First-principles data

Formula	Space group	System	Theory	Average Bader charge of 4 O atoms 3.8 Å from the defect center [e]	Bader charge on a single Si atom at 4.4 Å from the defect centre [e]	Average Bader charge of 2 Si atoms 4.9 Å from the defect center [e]
α-quartz silica	P3_221, no. 154	Si_i center, charge +4	r2SCAN	-1.65	3.22	3.21